DFT results

Within r2SCAN, a Se substitutional on N in Sc4InGaN2 (P-6m2) (1/8 substitution) is found to have an a-axis length of 3.309 angstrom, a c-axis length of 14.43 angstrom, a mean dopant–neighbour distance over the 6 closest atoms of 2.485 angstrom and a relative change in volume per atom of 4.065 %.
A neutral Si vacancy (site 2 of 5) in Ge2Si9C (Cm) (48-atom simulation cell, with respect to the elemental phases) was studied in PBEsol (remark: doubtful), where its formation energy equals 2.0 eV.
Within vdW-DF3-opt1, a (10-10)-oriented surface of PdAu3Cu2In3 (P-62m) (13.2 Å thin film) is found to have a work function of 4.9 eV.
Within GFN1-xTB (tight binding), Al substituting for Ge (site 4 of 5) in Ge5Si2C (Pm) (10% Al) is found to have an electronic density of states near the Fermi level (within about 0.4 eV) of 0.371 states/eV per atom.